Computed values

Formula & Symmetry & Case & Functional & Remark & Result \\
\hline
alpha-tellurium(IV) oxide & - & K interstitial & DD-RSH-CAM & this charge state isn't settled & d$_{NN}$(K–O) at q = +1 2.37 Å; d$_{NN}$(K–O) at q = -1 2.48 Å \\
ordered Hf$_{0.5}$Zr$_{0.5}$O$_2$ & P2$_1$ & K interstitial, ordered alloy & DD-RSH-CAM & - & d$_{NN}$(K–O) at q = +1 2.28 Å; d$_{NN}$(K–O) at q = 0 2.29 Å \\